Simulation summary

With r²SCAN, we obtain for Pb3Si (P-4m2) a formation enthalpy of 0.33 eV per atom.
As measured, FeCO3 (R-3c) has an ordered moment of 5 μB (calcite type, for Fe, neutron diffraction). With GGA-PBE, we obtain for siderite (FeCO3) (R-3c) a DOS within ~0.2 eV of EF of 0.900 states/eV per atom, a spin polarization P close to the Fermi level of -100 % and a maximum spin magnetic moment on a single atom of 3.642 μB.